DFT results

WTa5Nb (space group Cm) by r²SCAN -> calculated density 15.82 g/cm³, average nearest-neighbor distance 2.808 Å, a 18.85 Å, cell length b 4.622 Å, unit-cell parameter c 2.862 Å, angle between the a and c axes of the conventional cell 95.86 degrees
orthorhombic Zr4CN2O (space group No. 65) by r²SCAN -> calculated density 7.064 g/cm³, average nearest-neighbor distance 2.273 Å, a 6.545 Å, cell length b 9.261 Å, unit-cell parameter c 3.265 Å, mean interatomic distance between carbon and its 6 nearest neighbouring atoms 2.241 Å
tetragonal Zn2SiGeP4 (space group No. 82) by HSE -> calculated density 3.764 g/cm³, average nearest-neighbor distance 2.296 Å, a 5.439 Å, unit-cell parameter c 10.60 Å, mean interatomic distance between silicon and its 4 nearest neighbouring atoms 2.256 Å, mean interatomic distance between germanium and its 4 nearest neighbouring atoms 2.330 Å
orthorhombic Ca2HfZr3Ir4 (space group No. 21) by r²SCAN -> calculated density 9.685 g/cm³, average nearest-neighbor distance 2.786 Å, a 6.354 Å, cell length b 11.05 Å, unit-cell parameter c 6.356 Å, mean interatomic distance between hafnium and its 4 nearest neighbouring atoms 2.677 Å
monoclinic Pb2HgSnSe4 (space group No. 10) by r²SCAN -> calculated density 7.956 g/cm³, average nearest-neighbor distance 2.978 Å, a 7.381 Å, cell length b 4.263 Å, unit-cell parameter c 7.408 Å, angle between the a and c axes of the conventional cell 110.0 degrees
orthorhombic MgZnGa2Al2O8 (space group No. 44) by GGA-PBEsol -> calculated density 4.894 g/cm³, average nearest-neighbor distance 1.938 Å, a 5.777 Å, cell length b 5.854 Å, unit-cell parameter c 8.249 Å, mean interatomic distance between zinc and its 4 nearest neighbouring atoms 1.965 Å
Fe2Ni10AsP (space group I4/mmm) by GGA-PBEsol -> calculated density 8.396 g/cm³, average nearest-neighbor distance 2.309 Å, a 5.060 Å, unit-cell parameter c 12.43 Å, mean interatomic distance between phosphorus and its 8 nearest neighbouring atoms 2.235 Å, mean interatomic distance between arsenic and its 8 nearest neighbouring atoms 2.297 Å
monoclinic In5AlAs2P2Sb2 (space group No. 6) by r²SCAN -> calculated density 5.088 g/cm³, average nearest-neighbor distance 2.572 Å, a 7.505 Å, cell length b 4.332 Å, unit-cell parameter c 10.60 Å, angle between the a and c axes of the conventional cell 90.00 degrees
TaNbAl2F10 (space group C2/m) by r²SCAN -> calculated density 5.005 g/cm³, average nearest-neighbor distance 1.844 Å, a 9.039 Å, cell length b 6.399 Å, unit-cell parameter c 7.182 Å, angle between the a and c axes of the conventional cell 124.2 degrees
monoclinic CaBiTe2Br (space group No. 12) by r²SCAN -> calculated density 5.255 g/cm³, average nearest-neighbor distance 2.956 Å, a 15.04 Å, cell length b 4.377 Å, unit-cell parameter c 11.27 Å, angle between the a and c axes of the conventional cell 95.62 degrees
monoclinic Nb4Te3SeS4 (space group No. 6) by rVV10 -> calculated density 5.815 g/cm³, average nearest-neighbor distance 2.620 Å, a 6.096 Å, cell length b 3.458 Å, unit-cell parameter c 13.19 Å, angle between the a and c axes of the conventional cell 99.00 degrees
monoclinic Y4Sc2O9 (space group No. 14) by GGA-PBEsol -> calculated density 4.622 g/cm³, average nearest-neighbor distance 2.069 Å, a 7.194 Å, cell length b 10.75 Å, unit-cell parameter c 11.39 Å, angle between the a and c axes of the conventional cell 105.9 degrees
hexagonal Ti3Ir2NiSi3 (space group No. 189) by r²SCAN -> calculated density 8.952 g/cm³, average nearest-neighbor distance 2.509 Å, a 7.028 Å, unit-cell parameter c 2.910 Å, mean interatomic distance between silicon and its 12 nearest neighbouring atoms 2.713 Å
monoclinic NbW3CoNi3Ge4 (space group No. 6) by r²SCAN -> calculated density 11.96 g/cm³, average nearest-neighbor distance 2.423 Å, a 6.234 Å, cell length b 3.624 Å, unit-cell parameter c 7.189 Å, angle between the a and c axes of the conventional cell 90.80 degrees
tetragonal RhCu4Ag4 (space group No. 139) by r²SCAN -> calculated density 10.15 g/cm³, average nearest-neighbor distance 2.609 Å, a 8.045 Å, unit-cell parameter c 3.988 Å, mean interatomic distance between copper and its 12 nearest neighbouring atoms 2.705 Å, mean interatomic distance between silver and its 12 nearest neighbouring atoms 2.742 Å
LuNbO4 (space group P2/c) by r²SCAN -> calculated density 7.766 g/cm³, average nearest-neighbor distance 1.961 Å, a 5.057 Å, cell length b 5.362 Å, unit-cell parameter c 5.257 Å, angle between the a and c axes of the conventional cell 95.28 degrees
orthorhombic Ca2PbO4 (space group No. 69) by HSE -> calculated density 5.541 g/cm³, average nearest-neighbor distance 2.112 Å, mean interatomic distance between lead and its 6 nearest neighbouring atoms 2.099 Å
ScAl2Te4 (space group Imma) by r²SCAN -> calculated density 4.920 g/cm³, average nearest-neighbor distance 2.731 Å, a 8.292 Å, cell length b 8.307 Å, unit-cell parameter c 11.94 Å, mean interatomic distance between aluminum and its 4 nearest neighbouring atoms 2.764 Å
chalcopyrite AgInS2 (space group I-42d) by r²SCAN -> calculated density 4.842 g/cm³, average nearest-neighbor distance 2.500 Å, a 5.892 Å, unit-cell parameter c 11.33 Å, mean interatomic distance between sulfur and its 4 nearest neighbouring atoms 2.520 Å; vs observed: density = 5 g/cm³ (chalcopyrite, low-temperature form), a = 5.828, c = 11.19 Å (chalcopyrite, 298 K, low-temperature form)
orthorhombic Cs2MgZnTl2F8 (space group No. 38) by HSE -> calculated density 5.864 g/cm³, average nearest-neighbor distance 2.255 Å, a 5.893 Å, cell length b 5.892 Å, unit-cell parameter c 14.94 Å, mean interatomic distance between magnesium and its 6 nearest neighbouring atoms 2.019 Å
orthorhombic La2Co4SiGeN2 (space group No. 38) by r²SCAN -> calculated density 7.460 g/cm³, average nearest-neighbor distance 2.122 Å, a 6.866 Å, cell length b 3.778 Å, unit-cell parameter c 11.02 Å, mean interatomic distance between germanium and its 6 nearest neighbouring atoms 2.444 Å
orthorhombic PbGe2Se3 (space group No. 63) by r²SCAN -> calculated density 6.519 g/cm³, average nearest-neighbor distance 2.808 Å, a 12.00 Å, cell length b 6.922 Å, unit-cell parameter c 7.228 Å, mean interatomic distance between lead and its 6 nearest neighbouring atoms 3.048 Å
monoclinic Pt2Co5Al7 (space group No. 10) by r²SCAN -> calculated density 8.448 g/cm³, average nearest-neighbor distance 2.474 Å, a 6.491 Å, cell length b 2.925 Å, unit-cell parameter c 9.131 Å, angle between the a and c axes of the conventional cell 97.85 degrees
tetragonal Ba4SnS5 (space group No. 87) by r²SCAN -> calculated density 4.369 g/cm³, average nearest-neighbor distance 3.087 Å, a 9.978 Å, unit-cell parameter c 6.324 Å, mean interatomic distance between barium and its 6 nearest neighbouring atoms 3.177 Å